First-principles data

Within HSE, orthorhombic Ag2CdGeSe4 is found to have a theoretical least direct gap of 0.97 eV.

Within HSE, CaNi2O4 [No. 70] is found to have a theoretical least direct gap of 2.71 eV, a density of 4.86 g/cm³ and an energy above competing phases of 94 meV/atom.

Within HSE, Br6Cl26Mg15Os [No. 166] is found to have a theoretical least direct gap of 3.76 eV and a theoretical band gap with spin-orbit coupling of 3.45 eV.

AlNaO4Zr [No. 62] was studied in HSE, where its theoretical least direct gap equals 5.97 eV, its theoretical band gap with spin-orbit coupling equals 5.86 eV, its density equals 3.98 g/cm³ and its energy above competing phases equals 51 meV/atom.